First-principles data

HSE06 predicts that TlMgGaF6 (Imma) has a computed least direct gap of 6.72 eV and a computed band gap with spin-orbit coupling of 6.38 eV.